Calculations on WTe3Se8 in R-3m with rVV10 (remark: without LO-TO splitting) yield a highest optical phonon frequency at Γ of 195 1/cm.

Calculations on orthorhombic GeS in Pnma (+0.8% uniaxial strain along [001]) with rVV10 yield a total energy per atom referenced to zero strain of 0.095 meV/atom and a uniaxial stress σ (positive in tension) of 0.170 GPa.

With r2SCAN+D3(BJ), we obtain for HfTaNb7 in Cm an electronic DOS in a window of about ±0.4 eV centered on the Fermi energy of 1.314 states/eV per atom and an energy of mixing ΔE_mix (reference states: Ta2Nb7 and Hf2Nb7, both in space group C2/m) of 6.613 meV/atom.

With DFT-LDA, we obtain for TlSbF6 in R-3m a computed minimum direct band gap of 4.126 eV.